Simulation summary

formula, system, method, remark, d_avg of the bonds involved in the stretching mode [Å]
amorphous SiO₂ with a surface OH density of 4.1 nm⁻², "band of the Si-O stretch of OH bonded to Si (the lower in wavenumber of 2 such; 2 modes per cell) at the reacting site after the step O-H* + Si(nPr)(OMe)3 → O-Si(OMe)3* + C3H8, 1.5 nm² surface cell", GGA-PBEsol, "one small patch, and a learned potential made the glass; the product may have lower forms", 1.634